Computed values

Li2CdSiSe2STe (Cm); DFT-r2SCAN (remark: doubtful: it includes the strain energy of another functional's geometry); energy of mixing from Li2CdSiSe3Te and Li2CdSiS3Te in the Cm structure: -2.551 meV/atom